rev-vdW-DF2 run on the reaction N2O* → NO* + N* on Ru(0001) precovered with 4.9 C2H5 per nm², 1.02 nm² cell (remark: this method missed its lab check on clean surfaces' barriers; the layer has a lower arrangement that the search missed; the layer rearranges into a higher form than its reference, and a lower one may exist; the search may have missed a lower arrangement of the layer; any barrier to entering the layer is left out) finished: energy of the transition state relative to the gas-phase reactant = -1.13 eV
rev-vdW-DF2 run on elementary step H2O* → OH* + H* on (CH3)3CN-covered Mo(110) with 2.9 preadsorbed (CH3)3CN per nm², supercell area of 1.75 nm² (remark: this method missed its lab check on clean surfaces' barriers; any barrier to entering the layer is left out) finished: energy of the transition state relative to the gas-phase reactant = -0.19 eV
optB88-vdW//rev-vdW-DF2 run on reaction Ir(MeCp)(cod)* → Ir(cyclo[C(CH2)CHCHCHCH])(cod)* + H* on Ir(111) precovered with 5.6 CO per nm², 1.61 nm² cell, cod: 1,5-cyclooctadiene (remark: the same calculation in rev-vdW-DF2 missed its lab check on clean surfaces' barriers; any barrier to entering the layer is left out) finished: energy of the transition state relative to the gas-phase reactant = -0.47 eV